Simulation summary

* kesterite-type SnZnCu2Se4, sodium substituting for copper (site 2 of 2), 1-in-10 replacement: r2SCAN lattice parameter a 5.751 Å, unit-cell parameter c 11.41 Å, average of the 4 shortest interatomic distances from the doping site 2.717 Å, relative change in volume per atom 2.113 %
* SrAgSi (space group I-4m2): r2SCAN lattice parameter a 4.458 Å, unit-cell parameter c 15.17 Å
* anti-CdI2-type CTa2: r2SCAN lattice parameter a 3.113 Å, unit-cell parameter c 4.947 Å, ρ 14.95 g cm⁻³, mean nearest-neighbor separation 2.192 Å, smallest interatomic separation 2.192 Å; vs lab value: a = 3.091 Å (α, hexagonal), density 15.04 g/cm³ (X-ray)
* NiRhSi2 (space group No. 99), cobalt substituting for nickel, 1-in-8 replacement: r2SCAN lattice parameter a 3.169 Å, unit-cell parameter c 4.928 Å, average of the 10 shortest interatomic distances from the doping site 2.554 Å, relative change in volume per atom -0.125 %
* YMn2B2 (space group I4/mmm): PBEsol lattice parameter a 3.428 Å, unit-cell parameter c 9.818 Å, ρ 6.343 g cm⁻³, mean nearest-neighbor separation 2.233 Å, smallest interatomic separation 2.113 Å
* Ga2InTi5 (space group No. 140): r2SCAN lattice parameter a 6.913 Å, unit-cell parameter c 11.53 Å
* Ga6InAs6Sb (space group No. 8), cadmium substituting for gallium (site 5 of 6), 1-in-18 replacement: r2SCAN lattice parameter a 7.111 Å, b-axis lattice constant 4.107 Å, unit-cell parameter c 23.72 Å, average of the 4 shortest interatomic distances from the doping site 2.607 Å, relative change in volume per atom 0.753 %
* Sr2GeO4 (space group No. 11): r2SCAN lattice parameter a 5.741 Å, b-axis lattice constant 5.863 Å, unit-cell parameter c 6.964 Å